* MnTe (manganese telluride) (space group #166): PBE0 (remark: doubtful: the step to a band edge, which was taken from another method's bands, may not hold here) calculated band-gap energy 1.84 eV; vs measured: MnTe (hexagonal, P63/mmc): optical gap 1.35 eV (80 K, optical absorption)
* B1 ScP: r²SCAN+rVV10 (remark: without LO-TO splitting) highest phonon wavenumber at q = 0 (without LO–TO splitting) 312 cm⁻¹
* Cr₂CN (space group #166), opposite spins on successive (0001) layers: DFT (PBE) DOS near E_F (about ±0.2 eV) 0.950 states/eV per atom, Fermi-surface average of v_F 1.816 10⁵ m/s, highest spin magnetic moment among all atomic sites 1.959 μ_B, energy relative to the FM-initialized state -17.39 meV per Cr atom
* InGa3Al2P6 (space group R3): PET-MAD-S 1.6+D3(BJ) (machine-learned potential) frequency of the lowest Γ-point optical mode (negative values denote imaginary frequencies) 74.49 cm⁻¹